Computed values

We ran r2SCAN on ILa2O4Yb (space group P4/mmm) (+1% biaxial strain in the (001) plane) (remark: 4f levels left out) and found that its total energy per atom referenced to zero strain is 2.168 meV atom⁻¹ and its direction-averaged in-plane stress σ_ip (positive for tension) is 1.928 GPa.
We ran vdW-DF2 on vacancy-ordered double perovskite Cl6PtRb2 (space group Fm-3m) (+0.5% biaxial strain in the (001) plane) and found that its total energy per atom referenced to zero strain is 0.109 meV atom⁻¹ and its direction-averaged in-plane stress σ_ip (positive for tension) is 0.110 GPa.
We ran MEAM (force field) on CuZr (space group Pm-3m) (+1.5% uniaxial strain along [111]) and found that its total energy per atom referenced to zero strain is 1.959 meV atom⁻¹ and its axial stress under uniaxial loading (tensile positive) is 2.376 GPa.
We ran LDA on CdI2-type S2Si (+4.5% shear strain between [0001] and [1-100]) and found that its total energy per atom referenced to zero strain is 1.158 meV atom⁻¹ and its τ is 0.417 GPa.
When Cl4LiLu (space group I4_1/a) (+2.4% biaxial strain in the (100) plane, other dimensions held) is calculated with MACE-MPA-0 (machine-learned potential), the total energy per atom referenced to zero strain is 6.901 meV atom⁻¹ and the direction-averaged in-plane stress σ_ip (positive for tension) is 1.891 GPa.
We ran MACE-MPA-0 (machine-learned potential) on Co2Pt (space group P-3m1) (+2% biaxial strain in the (0001) plane) and found that its total energy per atom referenced to zero strain is 14.18 meV atom⁻¹ and its direction-averaged in-plane stress σ_ip (positive for tension) is 8.278 GPa.
When ordered Cd0.8Zn0.2S0.2Te0.2Se0.6 (space group C2) (+1.6% uniaxial strain along [010]) is calculated with Stillinger-Weber (force field), the total energy per atom referenced to zero strain is 1.376 meV atom⁻¹ and the axial stress under uniaxial loading (tensile positive) is 1.026 GPa.
We ran r2SCAN on delafossite CuInO2 (space group R-3m) (-1.5% uniaxial strain along [1-100]) and found that its total energy per atom referenced to zero strain is 1.482 meV atom⁻¹ and its axial stress under uniaxial loading (tensile positive) is -2.102 GPa.
When ordered Sr0.5Ca0.5PdAl2Si (space group C2) (+2.4% biaxial strain in the (100) plane) is calculated with PET-OMat-S (machine-learned potential), the total energy per atom referenced to zero strain is 9.713 meV atom⁻¹ and the direction-averaged in-plane stress σ_ip (positive for tension) is 3.280 GPa.
When H8SnSr2 (space group C2/m) (+2% biaxial strain in the (001) plane) is calculated with PET-OMAD-S (machine-learned potential), the total energy per atom referenced to zero strain is 1.984 meV atom⁻¹ and the direction-averaged in-plane stress σ_ip (positive for tension) is 1.070 GPa.
We ran SevenNet-l3i5+D3(BJ) (machine-learned potential) on Ag5F2O4P (space group Amm2) (+1.5% uniaxial strain along [100]) and found that its total energy per atom referenced to zero strain is 0.466 meV atom⁻¹ and its axial stress under uniaxial loading (tensile positive) is 0.696 GPa.
When Cl6KNa2Y (space group R3) (+3% biaxial strain in the (0001) plane) is calculated with MACE-MPA-0 (machine-learned potential), the total energy per atom referenced to zero strain is 4.569 meV atom⁻¹ and the direction-averaged in-plane stress σ_ip (positive for tension) is 0.799 GPa.
When Sb2Zn3 (space group C2/m) (+1.2% biaxial strain in the (010) plane) is calculated with PET-MAD-S 1.6 (machine-learned potential), the total energy per atom referenced to zero strain is 1.774 meV atom⁻¹ and the direction-averaged in-plane stress σ_ip (positive for tension) is 0.924 GPa.
We ran MACE-MPA-0 (machine-learned potential) on O8SnSr4W (space group P4/mmm) (+3% uniaxial strain along [100]) and found that its total energy per atom referenced to zero strain is 6.503 meV atom⁻¹ and its axial stress under uniaxial loading (tensile positive) is 4.390 GPa.
When willemite-II N4Si3 (+1.5% biaxial strain in the (001) plane) is calculated with r2SCAN, the total energy per atom referenced to zero strain is 5.144 meV atom⁻¹ and the direction-averaged in-plane stress σ_ip (positive for tension) is 6.064 GPa.
When Ag4Al5Ni (space group P3m1) (-3% biaxial strain in the (0001) plane, other dimensions held) is calculated with r2SCAN (remark: doubtful), the total energy per atom referenced to zero strain is 24.39 meV atom⁻¹.